Computed values

According to DFT (r2SCAN), a Mo atom occupying an Y lattice site (Mo_Y) (site 2 of 2) in YSi₃ (space group I4/mmm, No. 139) (25% Mo substitution) has a density of states N(E) averaged over approximately EF ± 0.4 eV of 0.371 states/eV per atom.